Simulation summary

| formula | symmetry | case | theory | remark | result |
|---|---|---|---|---|---|
| amorphous SiO2 with 4.1 Si-CH3 groups/nm² | - | surface O atom (bonded to Si, and to Si of the adsorbate; 2.3 Å below the adsorbate-free surface's top heavy atom) beside reacted SiCl4 (split into Cl3Si (on O) and Cl (on Si)), coverage 0.69 per nm² | r2SCAN on r2SCAN+rVV10 geometries | one small patch, and a learned potential made the glass; other products may be lower | Bader charge of O (ground state) -1.61 e; Bader charge of O (with the core hole, counting its charge) -0.91 e |
| hydroxylated α-Al2O3(0001), with 15.3 bridging OH per nm² | - | surface O atom (bonded to H and 2 Al, and to Hf of the adsorbate; donating 2 H bonds to O; level with the adsorbate-free surface's top heavy atom) beside the adsorbed product of the step O-Hf(NEtMe)3* + H2O → O-Hf(NEtMe)2(OH)* + HNEtMe (earlier: Hf(NEtMe)4 binds at O-H and loses NEtMe as HNEtMe), coverage 0.73 per nm² | r2SCAN on r2SCAN+rVV10 geometries | the product may have lower forms | Bader charge of O (ground state) -1.51 e; Bader charge of O (with the core hole, counting its charge) -0.93 e |
| monoclinic HfO2 | P2_1/c | hafnium vacancy defect, charge -4, atom: O with 2 Hf at 1.93 to 1.99 Å, 2.1 Å from the defect | r2SCAN | - | Bader charge of O (ground state) -1.20 e; change in the Bader charge of O (from the perfect crystal) 0.09 e |